Computed values

crystal & case & functional & remark & nickel–nitrogen bond length in the adsorbate [Å] & nitrogen–oxygen bond length in the adsorbate [Å] \\
\hline
NiCp(NO) adsorbed on Ni-terminated δ-Ni2Si(100) (axes b < a < c) precovered with 7.6 H per nm² & lateral cell area: 1.05 nm² & rev-vdW-DF2 & the layer rearranges into a higher form than its reference, and a lower one may exist & 1.84 & 1.19 \\